Simulation summary

Q: What does r2SCAN+rVV10//rev-vdW-DF2 give for the reaction CCHCHC(CH)CHC* + O* → CCHCHC(C)CHC* + OH* on Rh(111) (remark: not checked against measurements; the slab's lower magnetic state isn't used)?
A: The ΔE of reaction with adsorbates at infinite separation is 0.12 eV.

Task: estimate the ωB97M-V//ωB97X-D3(BJ) result for SbHBr⁻(g) → SbH(g) + Br⁻(g) (remark: not checked against measurements).
Answer: dissociation energy D_0 1.04 eV

Task: estimate the LAK on r2SCAN geometries result for an O atom (bonded to 3 Ga; 2.68 Å from the defect) at an O vacancy holding two H (charge 0; as two H on metals; the missing O was bonded to 3 Ga; nearest metals Ga at 1.7 Å, Ga at 1.9 Å, Ga at 2.1 Å, Ga at 2.9 Å and Ga at 3.2 Å) in non-crystalline Ga2O3 (remark: such values missed their lab check; a learned potential made the glass).
Answer: C_Q (e²qQ/h) of ¹⁷O 5.41 MHz

Q: What does r2SCAN on HSE06 geometries give for an As_Al center in alpha-Al2O3 (charge -3, spin 1/2, about C1 symmetry, nucleus: O with 3 Al at 1.81 to 1.85 Å and 1 As at 1.99 Å, 1.99 Å from the atom with the most spin) (remark: this charge is never the stable one; in a test radical the isotropic part was over 25% off the all-electron value)?
A: The ¹⁷O Fermi contact term is -57.4 MHz and the electron–nuclear dipolar coupling constant T for ¹⁷O (A∥ = A_iso + 2T) is -11.0 MHz.

Q: What does DFT-HSE06 give for N on Si's site next to a vacancy of Si in diamond cubic Si (Fd-3m) (charge 0, spin 1/2, about Cs symmetry, nucleus: Si with 4 Si at 2.36 Å, 3.8 Å from the atom with the most spin) (remark: the isotropic part lacks core polarization)?
A: The isotropic ²⁹Si hyperfine parameter A_iso is -26.9 MHz and the axial component b of the ²⁹Si hyperfine tensor (A∥ = a + 2b) is -4.71 MHz.

Task: estimate the DFT-PBEsol result for rutile TiO2 with 1 Ti replaced by Hf in a supercell of 8 formula units ((110) film clamped to the lattice of RuO2, space group P1, the ideal rutile cell's axes a ≤ b, single domain at 0 K and fixed strain) (remark: the same calculation in r2SCAN+rVV10 missed its lab check; functionals disagree on how polar it is; for one orientation of the dopants; the cell is polar, so this may be a frozen ferroelectric's response; undoped rutile TiO2 comes out much too soft).
Answer: lowest principal static k-value 182, intermediate principal static dielectric constant 274 and largest eigenvalue of the static dielectric tensor 477

Q: What does PBEsol ΔSCF on r2SCAN+rVV10 geometries give for a surface Ru atom (bonded to 9 Ru, and to Cl of the adsorbate; level with the adsorbate-free surface's top heavy atom; one of 6 alike) beside reacted SOCl2 (split into OS (on Ru) and 2 × Cl (on Ru)) on bare Ru(0001) (coverage 0.99 per nm²) (remark: other products may be lower)?
A: The Fermi-referenced Ru 3d5/2 XPS binding energy calibrated to a single measured peak is 279.76 eV and the Ru 3d5/2 relative binding energy (substrate line set to zero) is -0.23 eV.

Task: estimate the HSE06 on r2SCAN geometries result for an O atom (bonded to 1 In, 1 Ga and 2 Zn; 2.87 Å from the defect) at interstitial H (charge -1; as a hydroxyl; nearest metals Zn at 2.3 Å, Zn at 2.4 Å, Ga at 3.0 Å, In at 3.0 Å and Zn at 3.0 Å) in amorphous InGaZnO4 of low density (5.53 g/cm³) (remark: such values missed their lab check; a learned potential made the glass; metals trap two of the electrons, and in HSE06 such forms are almost never as stable as charge +1; includes a lasting rearrangement of the glass).
Answer: C_Q (e²qQ/h) of ¹⁷O -1.62 MHz

Q: What does RPBE//rev-vdW-DF2 give for the reaction NbF5(g) + 13/2 Si2H6(g) → NbSi2(s) + 5/4 SiF4(g) + 39/4 SiH4(g) (remark: this method missed its lab check, putting depositions too far uphill)?
A: The reaction energy (electronic) is -3.52 eV, the ΔrG at 200 °C, pi = 1 bar for every gas is -4.89 eV, the ΔrG at 300 °C, pi = 1 bar for every gas is -5.15 eV and the ΔrG at 400 °C, pi = 1 bar for every gas is -5.38 eV.

Q: What does optB88-vdW//rev-vdW-DF2 give for adsorbed SiClF on the Si termination of C49-TiSi2(021) (indexed with a < c < b) (remark: the same calculation in rev-vdW-DF2 missed its lab check)?
A: The reaction energy of formation from gaseous HF, SiH4, HCl and H2 is -2.71 eV.

Task: estimate the transition-state theory on ωB97M-V//PBE0-D3(BJ) result for the gas-phase reaction Ir(hfac)(C2H4)2 + H2 → IrH(C2H4)2 + Hhfac (hfac: hexafluoroacetylacetonato) (remark: not checked against measurements; the saddle lies below the separated products; oxidative addition wasn't searched).
Answer: log10(k′/s⁻¹), with k′ the pseudo-first-order rate constant at 100 Pa co-reactant and 200 °C -7.6, log10(k′/s⁻¹), with k′ the pseudo-first-order rate constant at 100 Pa co-reactant and 300 °C -5.4 and log10(k′/s⁻¹), with k′ the pseudo-first-order rate constant at 100 Pa co-reactant and 400 °C -4.0

Task: estimate the DFT-r2SCAN result for a V_Ru center in Al3Ru2 (I4/mmm) (remark: this method missed its lab check on diffusion in compounds; a lower path may exist; uses lower magnetic states in which it wasn't relaxed).
Answer: migration energy Em (∥ c) 6.62 eV and activation enthalpy for diffusion parallel to c, ΔHf + ΔHm, at stoichiometry and 300 °C 8.71 eV

Q: What does ωB97M-V//ωB97X-D3(BJ) give for the gas-phase dissociative ionization e⁻ + GeMe(OMe)3 → GeMe(OMe)2⁺ + OCH3 + 2 e⁻ (remark: not checked against measurements)?
A: The thermochemical reaction threshold ΔE(0 K) is 10.49 eV.

Task: estimate the HSE06-D3(BJ)//r2SCAN+rVV10 result for the reaction Hf(acac)3* + Cl* → Hf vacancy + HfCl(acac)3(g) at a top Hf atom (originally bonded to 4 O and 3 Cl) on chlorinated monoclinic HfO2(-111), with 9.2 Cl per nm² (1.31 nm² cell) (remark: not checked against measurements; a state may be metastable; crowded by its periodic images; includes the strain of a crowded layer; may include a rearrangement of the surface).
Answer: E_des of the etch product 2.28 eV

Task: estimate the harmonic transition-state theory on RPBE//rev-vdW-DF2 result for the elementary step Ti(CH2)(CH3)* + * → Ti(CH3)* + CH2* on Al-terminated Al3Ti(110) (remark: the saddle has no imaginary mode on a rigid slab).
Answer: lg(k_fwd/s⁻¹) at 200 °C 5.8, lg(k_fwd/s⁻¹) at 300 °C 7.3, lg(k_fwd/s⁻¹) at 400 °C 8.3 and log10 of the reverse rate constant in s⁻¹ at 300 °C, per site at unit coverages 12.1

Q: What does DFT-HSE06 give for a B_Si center in 4H-SiC (4H polytype, charge 0, spin 1/2, on the hexagonal site of Si, about Cs symmetry, nucleus: Si with 4 C at 1.86 to 1.89 Å, 1.86 Å from the atom with the most spin) (remark: the isotropic part lacks core polarization)?
A: The isotropic ²⁹Si hyperfine parameter A_iso is 25.7 MHz and the axial component b of the ²⁹Si hyperfine tensor (A∥ = a + 2b) is 0.59 MHz.